Computed values

otherwise H-terminated Ge(001)-(2×1), reaction B(C2H5)2* → BH(C2H5)* + C2H4(g) (β-hydride elimination; the group's β H atom goes to the B atom that bore the alkyl) at the two atoms of one dimer (Ge-B(C2H5)2 and Ge-H), 2.56 nm² simulation cell by rev-vdW-DF2//r2SCAN+rVV10 (remark: not checked against measurements; a lower path may exist; no saddle was found) -> forward activation energy 1.58 eV
OsAl (#221), substrate-free layer, 0.78 nm thick, parallel to the (111) plane, 9 atomic layers, symmetric Al termination by RPBE on rescaled r2SCAN geometries (remark: this method missed its lab check on elements' work functions) -> electron work function 4.61 eV
metathesis reaction TaBr$_5$ + SiH(CH$_3$)$_3$ → TaHBr$_4$ + SiBr(CH$_3$)$_3$ in the gas phase by ωB97M-V//ωB97X-D3(BJ) -> Eckart κ(T) for the highest transition state at T = 100 °C 1, Eckart κ(T) for the highest transition state at T = 200 °C 1, Eckart κ(T) for the highest transition state at T = 300 °C 1, Eckart κ(T) for the highest transition state at T = 400 °C 1
non-crystalline In–Ga–Zn oxide with [In]:[Ga]:[Zn] = 1:1:4, Zn atom (bonded to 4 O; 3.38 Å from the defect) at an O vacancy with one H 3.4 Å away (charge -1; as H on metal; the missing O was bonded to 1 Ga and 2 Zn; the metals nearest to the vacant site are Zn at 1.6 Å, Zn at 1.7 Å, Zn at 2.1 Å, Zn at 2.2 Å and Zn at 3.3 Å) by r2SCAN meta-GGA (remark: not checked against measurements; a learned potential made the glass; it may ionize in a larger cell; metals trap two of the electrons, and in HSE06 such forms are almost never as stable as charge +1; includes a lasting rearrangement of the glass; without the cell's charged background, about 0.2 eV higher per unit of positive charge; with the core hole its sign may differ) -> initial-state Zn 1s binding energy relative to the average for zinc in the defect-free film 0.36 eV, initial-state Zn 1s core-level shift (CLS) from the same atom's binding energy in the pristine structure -0.16 eV
monoclinic HfO$_2$, In atom occupying a Hf lattice site neighboring a Ti atom occupying a Hf lattice site, minimum-energy configuration at every charge state by r2SCAN meta-GGA (remark: the pair may not be bound; the supercell may bias an open shell's anisotropy; not checked against measurements) -> sensitivity of the defect formation energy to biaxial tensile strain in the (001) plane, charge state -2, electron chemical potential at the VBM -60 meV/%, dE^f/dε under [100] uniaxial tension, charge state -2, E$_F$ = E$_V$ -89 meV/%
a-SiO$_2$ (4.1 OH/nm²), band of the Si-O stretch of OH bonded to Si (the higher in wavenumber of 2 such; 2 modes per cell) at the reacting site before the step O-H* + O-Hf(C5H5)(NMe2)2* → (O)2Hf(C5H5)(NMe2)* + HNMe2 (earlier: HfCp(NMe2)3 binds at O-H and loses NMe2 as HNMe2), slab model with a cell area of 1.5 nm² by DFT (PBEsol) (remark: not checked against measurements; one small patch, and a learned potential made the glass) -> out-of-plane IR intensity per cell 270 km/mol
gaseous AsMe(NiPr2), name: (diisopropylamido)(methyl)arsenic by ωB97M-V//ωB97X-D3(BJ) (remark: not checked against measurements) -> adiabatic ionisation potential (AIP) 6.08 eV
the reaction Co(tmeda)Cl2(g) + CH3CH(CH3)OH(g) → Co(s) + tmeda(g) + CH3C(CH3)O(g) + 2 HCl(g), tmeda: tetramethylethylenediamine by rev-vdW-DF2 (remark: this method missed its lab check, putting depositions too far uphill) -> reaction energy (electronic) 1.33 eV, reaction free energy at 200 °C with each gas at 1 bar -0.39 eV, reaction free energy at 300 °C with each gas at 1 bar -0.68 eV, reaction free energy at 400 °C with each gas at 1 bar -0.97 eV
hydroxylated anatase TiO2(001), with 4.7 terminal OH per nm², surface Ti atom (bonded to 5 O, and to N of the adsorbate; 1.5 Å below the adsorbate-free surface's top heavy atom; one of 2 alike) beside intact adsorbed Hf(NMe2)4, coverage 0.78 per nm² by r2SCAN ΔSCF on r2SCAN+rVV10 geometries (remark: its lab check passed, but had no case like this; the real surface's full reconstruction is left out; its calibration, in a metal, may not carry over; at best metastable, as a reacted form is lower; less sure, as electrons probably drifted into a level that the hole pulls down; less sure for a transition metal in a compound) -> Ti 2p3/2 BE (vs. E$_{vac}$ of the adsorbate-free surface, one-point calibration to experiment) 463.07 eV
cubic ZnSe, Au atom occupying a Zn lattice site, minimum-energy configuration at every charge state by HSE06 hybrid DFT (remark: not checked against measurements) -> lowest principal elastic dipole moment at charge +1 and E$_F$ = E$_v$ (positive sign: defect expands the lattice) 0.8 eV, P$_2$ (principal elastic dipole components ordered P$_1$ ≤ P$_2$ ≤ P$_3$, positive = expansive), q = +1, E$_F$ = E$_{VBM}$ 1.5 eV, largest eigenvalue of the defect force-dipole tensor at charge +1, with the Fermi level at the valence band edge (positive when the defect expands the lattice) 6.4 eV
Ru (#194), substitutional-interstitial Cu-O pair (Cu on the Ru site), 96-site cell, 1.80 Å separation, no common host neighbours, O with 3 Ru neighbours by r2SCAN meta-GGA -> d$_{min}$(O-Ru) 1.92 Å
the reaction CH3CH(CH3)OH* → CH3CH(CH3)O* + H* on Rh(111) precovered with 2.5 Me-amd per nm², 1.57 nm² cell, Me-amd: N,N'-dimethylacetamidinate by optB88-vdW//rev-vdW-DF2 (remark: the same calculation in rev-vdW-DF2 missed its lab check on clean surfaces' barriers; it binds differently on the clean surface; the clean surface's cell may differ in width) -> transition-state energy relative to that on the clean surface, both referenced to the gas phase -0.20 eV
non-crystalline SrTiO$_3$, reaction Ti-O + H2 → Ti-H + H-O of one molecule with one Ti-O bond, at one 1.84 Å bond picked for a low product, with the attacked Ti bonded to 5 O, and the leaving O to 1 Ti and 4 Sr at angles of 89°, 95°, 105° and 159° to the bond by PBE0-D3(BJ) on r2SCAN+rVV10 geometries (remark: the same calculation in r2SCAN+rVV10 missed its lab check on reaction energies; a learned potential made the glass; other bonds change too; the search is unsure in glasses with a metal; reducing the cations instead may be far more favourable; the attacked bond doesn't fully break) -> Δ$_r$E relative to the infinitely separated molecule and glass, negative if exoergic -0.10 eV
hydroxylated hexagonal La$_2$O$_3$(0001) surface at a coverage of 10.0 OH nm⁻², S atom (in SH; bonded to H, and to La of the surface; accepting 5 H bonds from O) of reacted H2S (split into SH (on La) and H (on O)), surface coverage 0.83 nm⁻² by r2SCAN ΔSCF on r2SCAN+rVV10 geometries (remark: its lab check passed, but had no case like this; one of several forms of this termination; the surface is metastable, as it has a lower form; other products may be lower; a little less sure, as it converged slowly) -> S 2p3/2 BE (vs. E$_{vac}$ of the adsorbate-free surface, one-point calibration to experiment) 164.79 eV
metathesis reaction Al(CH$_3$)$_2$Cl + SiF$_4$ → Al(CH$_3$)ClF + SiF$_3$CH$_3$ in the gas phase by CCSD(T)//ωB97X-D3(BJ) (remark: not checked against measurements) -> ΔH$_r$(T = 298 K) -53.6 kJ mol⁻¹
charge-compensated Y-doped tetragonal HfO$_2$ (P42/nmc) with Y on 12.5% of cation sites and vacancies on 3.12% of O sites, epitaxially strained to the (001) plane of the polar phase at +2% biaxial strain, in its own lowest-energy orientation, single Hf$_{28}$Y$_4$O$_{62}$ SQS by HSE06 on r2SCAN+rVV10 geometries (remark: not checked against measurements; the tetragonal cell is distorted, and is tetragonal only on average) -> theoretical band gap (counting any defect levels) 5.85 eV
rutile GeO$_2$, diffusion of interstitial Au, path: the lowest for long-range travel along one line, charge +1 by HSE06 hybrid DFT (remark: not checked against measurements) -> activation energy for migration 0.40 eV, migration volume ΔV$_m$ = ∂E$_m$/∂P -2.0 Å³, slope of migration energy vs. tensile biaxial strain in the (001) plane -32 meV/%, smallest signed change in migration barrier per unit tensile strain over all orientations, uniaxial stress along [100] -21 meV/%, (∂E$_m$/∂ε)_max over orientations, uniaxial stress along [100], tension positive 4 meV/%
the reaction Ni(tmeda)Cl2* → NiCl2* + tmeda* on Ni/Si-terminated NiSi(111) precovered with 2.6 H per nm², 1.54 nm² cell, tmeda: tetramethylethylenediamine by harmonic transition-state theory on rev-vdW-DF2 (remark: this method missed its lab check on clean surfaces' barriers; an adsorbed state may be short-lived; the path may rise further; only an estimate, as no saddle converged; may be too fast, as any rise to the separated fragments isn't counted) -> log10 of the rate constant of the forward reaction in s⁻¹ at 200 °C 9.2, log10 of the rate constant of the forward reaction in s⁻¹ at 300 °C 9.8, log10 of the rate constant of the forward reaction in s⁻¹ at 400 °C 10.2
reaction Al(CH3)2Cl* → Al(CH3)2* + Cl* on Al-terminated RuAl(100) precovered with 2.5 Me-amd per nm², 1.61 nm² cell, Me-amd: N,N'-dimethylacetamidinate by rev-vdW-DF2 (remark: this method missed its lab check on clean surfaces' barriers; the saddle has no imaginary mode on a rigid slab; the layer rearranges into a higher form than its reference, and a lower one may exist; any barrier to entering the layer is left out) -> transition-state energy referenced to the vapour-phase reactant -1.05 eV
OH on unpassivated, bare Re(0001), adsorbed without dissociation, 0.95/nm² by vdW-DF2 -> shortest O-Re bond length between adsorbate and surface 2.23 Å
[Pb(C$_2$O$_4$)$_2$]²⁻ dissolved in water, distorted pyramidal, with the ion at the apex, singlet, ligand bound by 4 carboxyl O; ligand, in any protonation state: oxalate by B3LYP-D4/C-PCM with no outer waters -> highest harmonic frequency 1642 cm⁻¹
Sb on Si's site near the interface of SiO2 on Si(001) (model 3), 1.2 Å from interface 2 in a-SiO$_2$, coordinated by 4 O by HSE06 hybrid DFT (remark: one site in one model) -> net spin polarization N↑ − N↓ in charge state -1 0.00 μ_B, shortest bond length of the Sb atom, to O, charge state -1 1.961 Å, partial charge of the antimony atom from intrinsic atomic orbitals, charge state -1 1.52 e
HfF$_4$(100) slab with one more HfF$_4$ unit, reaction Hf* + 4 F* + 3 CH3OH(g) → HfF(OCH3)3(g) + 3 HF(g) at the added Hf atom (originally bonded to 6 F), in-plane supercell area: 1.52 nm2 by r2SCAN+rVV10 (remark: this method missed its lab check on which materials etch) -> energy change of the overall reaction per etched atom 3.43 eV
AlI$_3$ coadsorbed with a pre-existing acetylacetonate adlayer (2.4 acac per nm²) on an Al/Ni-terminated NiAl(110) slab, 1.64 nm² cell, acac: acetylacetonate by r2SCAN+rVV10//rev-vdW-DF2 (remark: the same calculation in rev-vdW-DF2 missed its lab check on clean surfaces; it may split as it lands) -> adsorption energy E$_{ads}$ (negative = bound) -1.73 eV
Al(Me-amd)Cl2 adsorbed on Al-terminated Ni2Al3(10-11), Me-amd: N,N'-dimethylacetamidinate by detailed balance with unit sticking on rev-vdW-DF2 (remark: this method missed its lab check on binding energies) -> log10 of the thermal desorption rate constant k$_{des}$ in s⁻¹ at 200 °C -6.9, log10 of the thermal desorption rate constant k$_{des}$ in s⁻¹ at 300 °C -1.9, log10 of the thermal desorption rate constant k$_{des}$ in s⁻¹ at 400 °C 1.6
PF3 adsorbed on Al/Rh-terminated RhAl(110) precovered with 11.9 Al per nm², 1.01 nm² cell by rev-vdW-DF2 -> minimum adsorbate–surface P–Al distance 2.40 Å, longest fluorine-phosphorus bond length in the adsorbate 1.59 Å
pristine Pd(111) surface, reaction SiH2Cl2 → SiH2Cl* + Cl* (dissociative adsorption), 1.05 nm² simulation cell by RPBE//r2SCAN+rVV10 (remark: not checked against measurements; its electronic state is in doubt; other bonds change too) -> overall reaction energy, from the separated reactants to the product -0.59 eV
wurtzite AlN, Co atom occupying an Al lattice site, charge +1, spin 5/2, about C3v symmetry, nucleus: Al with 4 N at 1.88 to 1.94 Å, 3.1 Å from the atom with the most spin, mean of 3 alike by PBEsol on HSE06 geometries -> quadrupole coupling constant C$_Q$(²⁷Al) 6.19 MHz, net spin within the atom's Voronoi cell 0.017 electrons
near-interface Si dangling bond with three C back-bonds at Al$_2$O$_3$/4H-SiC(0001), 0.8 Å into the 4H-SiC from interface 1, the Si face, (0001), of 4H-SiC against Al2O3, total charge 0, reaction: Si• + NH3 → Si-NH2 + H by RPBE (remark: one path at one site in one model; an end point may not be fully relaxed; not checked against measurements) -> E$_{FS}$ − E(DB⁰) − E(NH$_3$, gas) 0.64 eV
C-type Y$_2$O$_3$, H interstitial, net spin moment: 1 μB for charge 0, 0 μB for charge -1, metastable defect configuration for charge 0 by HISS (remark: one charge is never the lowest (negative U); such barriers missed their lab check, and real ones can be far lower) -> classical electron capture barrier at charge 0 from the configuration coordinate diagram 0.86 eV, E$_b$ (Marcus), electron capture, q = 0 1.01 eV
B3 AlAs, Ge atom occupying an Al lattice site, total spin moment of 0 μB in the +1 charge state and 1 μB in the 0 charge state by r2SCAN + one-dimensional multiphonon theory with HSE06 coupling (remark: from an extrapolated curve; other routes probably dominate; such values missed their lab check badly, and real capture can be far faster) -> σ$_n$ (direct multiphonon, 300 K, q = +1) 6e-19 cm²
zincite (ZnO), Na atom occupying a Zn lattice site neighboring a missing O atom, total spin moment of 0 μB in the +1 charge state and 1 μB in the 0 charge state by DD-r2SCAN (remark: one charge is never the lowest (negative U)) -> configuration coordinate displacement ΔQ for the +1/0 transition 6.32 amu^½ Å, ΔR$_{max}$ between charge states +1 and 0 0.44 Å